Computed values

At the r²SCAN level, LaWO4 [C2/c] shows a volume of 13.6 Å³ per atom.